{"compound": "Q³ α-cristobalite SiO₂(101) surface (4.9 SiOH nm⁻²)", "system": "band of the bend of OH bonded to Al and Si (one mode per cell) at the reacting site after the step Al-O-H* + HfCl4 → Al-O-HfCl3* + HCl (earlier: AlMe3 monomer binds at O-H and loses Me as CH4, then H2O replaces the grafted group's Me with OH, releasing CH4 (twice)), supercell cross-section 1.6 nm²", "method": "rev-vdW-DF2", "remark": "not checked against measurements; the product may have lower forms", "integrated IR absorption intensity per cell, polarised along the surface normal [km/mol]": 110}
{"compound": "wurtzite AlN", "space_group": "P63mc", "system": "Y on Al's site next to interstitial N, charge -1, atom: Y with 6 N at 2.18 to 2.83 Å, part of the defect", "method": "r2SCAN ΔSCF", "remark": "such values missed their lab check, which had only other elements", "Y 3d core-level binding energy shift relative to substitutional Y on the Al site in charge state 0 [eV]": -1.29, "initial-state contribution to the Y 3d core-level shift relative to substitutional Y on the Al site in charge state 0 [eV]": -1.23, "final-state screening term in ΔEB(Y 3d) relative to Y_Al(q = 0) [eV]": -0.06}
{"compound": "pristine W(110)", "system": "C atom (in C8H24N4Ta; bonded to 3 H and N; C-N 1.46 Å) of reacted Ta(NMe2)5 (split into C8H24N4Ta (on W) and C2H6N (on W)), adsorbed at a surface density of 0.88 × 10¹⁴ per cm²", "method": "PBEsol ΔSCF on r2SCAN+rVV10 geometries", "remark": "not checked against measurements; other products may be lower", "C 1s BE shift (adsorbate-free surface WF added, ref. C bonded to 3 H and N in PDMAT gas) [eV]": -0.24}
{"compound": "TiSi₂", "space_group": "No. 63", "system": "Arᵢ diffusion, via kick-out of Si by Ar, at the rate-limiting saddle point for 3D diffusion, Ar coordinated by 3 Ti and 4 Si, host Si off-lattice", "method": "r2SCAN", "smallest ħω of the three localized Ar modes in a rigid host lattice [meV]": 37, "Ar LVM energy (middle of 3 modes, fixed host) [meV]": 40, "energy of the highest of the three local vibrational modes of Ar in a frozen host lattice [meV]": 48}
{"compound": "vitreous GeSe", "system": "reaction Ge-Ge + NH3 → Ge-NH2 + H-Ge of one molecule with one Ge-Ge bond, at one 2.5 Å bond picked for a low transition state and for a low product, with the attacked Ge bonded to 3 Se and 1 Ge, and the leaving Ge to 4 Ge at angles of 82°, 107° and 112° to the bond, with the molecule beside it, before it reacts", "method": "r2SCAN+rVV10", "remark": "a learned potential made the glass", "r(Ge_attacked···Ge_leaving) [Å]": 2.53, "d(Ge–N) between the attacked atom and the N from the molecule [Å]": 2.19, "N(molecule)–H(transferred) distance [Å]": 1.02, "distance between the leaving-group germanium and the transferring hydrogen [Å]": 3.42}
{"compound": "reaction Ni(tmeda)(CH3)Cl* → Ni(tmeda)Cl* + CH3* on Al-terminated NiAl(100)", "system": "tmeda: tetramethylethylenediamine", "method": "harmonic transition-state theory on RPBE//rev-vdW-DF2", "remark": "the saddle has no imaginary mode on a rigid slab", "300 °C reverse rate constant per site at unit coverages, log10(k/s⁻¹)": 1.7}
{"compound": "Ru(0001) slab with H adatoms in threefold fcc sites at full monolayer coverage", "system": "surface Ru atom (bonded to 2 H and 9 Ru, and to C of the adsorbate; 0.1 Å above the adsorbate-free surface's top heavy atom; one of 3 alike) beside intact adsorbed CF, adsorbed at a surface density of 0.99 × 10¹⁴ per cm²", "method": "PBEsol ΔSCF on r2SCAN+rVV10 geometries", "remark": "its lab check passed, but had no case like this; at best metastable, as a reacted form is lower; a bond of the surface opens", "EB(Ru 3d5/2) (EF = 0, calibrated to one experimental line) [eV]": 279.78, "Ru 3d5/2 CLS relative to the substrate component [eV]": -0.21}
{"compound": "anatase TiO₂:Si (I41/amd) with Si_Ti on 6.25% of Ti sites, 1.8×10²¹ cm⁻³", "system": "periodic neutral impurities, r2SCAN lattice of the undoped host, spin-orbit coupling neglected", "method": "TASK on r2SCAN geometries", "remark": "not checked against measurements", "doping-induced shift of the lowest sublevel of the split valence band edge [eV]": -0.036, "share of the valence-band-edge spectral weight in the lowest split level [%]": 54, "ΔE on doping of the 2nd-lowest split VBM level [eV]": 0.221, "Bloch spectral weight of the second level of the split VBM in order of increasing energy [%]": 40}